The (11-20) facet of Fe2Co [P-6m2] (6.1 Å thick film) was studied in r²SCAN (remark: doubtful), where its net magnetic moment equals 2.58 μB per atom.
The (311) facet of L12 FePd3 (6.9 Å thick film) was studied in r²SCAN, where its net magnetic moment equals 1.12 μB per atom.
Within PBEsol, the (11-20) facet of Co3AgCu3 [R3m] (5.1 Å thick film) is found to have a net magnetic moment of 0.74 μB per atom.
The (11-20) surface of AcCuTeO6 [P312] (10.4 Å film) was studied in BEEF-vdW, where its net magnetic moment equals 0.11 μB per atom.
Co2Ni2InSb [P-6m2] was studied in PBEsol (remark: not the ground state), where its net magnetic moment equals 0.36 μB per atom.
MnFe2Pt8 [C2/m] was studied in LDA, where its net magnetic moment equals 1.08 μB per atom.
Within optPBE-vdW, the (001) facet of PdNi4Cu4 [I4/mmm] (7.1 Å thick film) is found to have a net magnetic moment of 0.21 μB per atom.
The (100) surface of TaFePt2 [I4/mmm] (7.7 Å film) was studied in HSE06, where its net magnetic moment equals 0.80 μB per atom.
The (100) facet of Co2Pt2Ni3 [C2/m] (12.0 Å thick film) was studied in PBEsol, where its net magnetic moment equals 0.93 μB per atom.
A slab cut parallel to the (100) plane of TaGeSb (around 7 Å in thickness, indices relative to the ordered structure's axes, outermost Ta exchanged for V) was studied in LDA, where its net magnetic moment equals 0.23 μB per atom.
The (010) surface of Pt6Ni5Si [Cmmm] (11.5 Å film) was studied in PBEsol, where its net magnetic moment equals 0.32 μB per atom.
The (101) facet of CaFe2Si2 [I4/mmm] (3.6 Å thick film) was studied in PBEsol, where its net magnetic moment equals 0.65 μB per atom.
FeRh4ZnSnPb [I-4m2] was studied in vdW-DF-cx, where its net magnetic moment equals 0.49 μB per atom.
Within HISS, InNiO3 [R3c] is found to have a net magnetic moment of 0.20 μB per atom.
The (10-10) surface of Cs2ScCoBr6 [P-3m1] (19.7 Å film) was studied in HSE06, where its net magnetic moment equals 0.20 μB per atom.
TlMnSbI6 [P312] was studied in r²SCAN, where its net magnetic moment equals 0.56 μB per atom.
The (110) surface of FeRhPdZn [F-43m] (8.4 Å film) was studied in r²SCAN, where its net magnetic moment equals 1.03 μB per atom.
The (100) facet of UPb2 [Cmmm] (6.7 Å thick film) was studied in PBEsol, where its net magnetic moment equals 0.55 μB per atom.
MnGeCl4 [C2/m] was studied in MS0, where its net magnetic moment equals 0.83 μB per atom.
The (100) facet of V2IrTe6 [C2/m] (9.6 Å thick film) was studied in HSE06, where its net magnetic moment equals 0.56 μB per atom.
The (10-10) facet of Ag2CrO2 [P-3m1] (10.1 Å thick film) was studied in MS-B86bl, where its net magnetic moment equals 0.54 μB per atom.
The (100) surface of MnCr2TeO8 [Cmmm] (9.5 Å film) was studied in MS0 (remark: not the ground state), where its net magnetic moment equals 0.64 μB per atom.
Within r²SCAN, a slab cut parallel to the (001) plane of yttrium sesquioxide (approx. thickness 13 Å, Gd instead of the outermost Y) is found to have a net magnetic moment of 0.70 μB per atom.
Within r²SCAN, Eu2PBr [R-3m] is found to have a net magnetic moment of 3.49 μB per atom.